cubic C (space group Fd3̄m), Sn_C at the 30° Shockley partial, Burgers vector 1/6⟨112⟩, line along ⟨110⟩, glide plane (111), core structure: glide set, with its core atoms paired along the line, one defect per 10.1 Å of line
functional: r²SCAN
distance from Sn to its nearest atom (in the bulk, charge 0): 1.88 Å
Löwdin charge of Sn (in the bulk, charge 0): 1.38 e
relaxation volume (in the bulk, charge 0): 17.1 Å³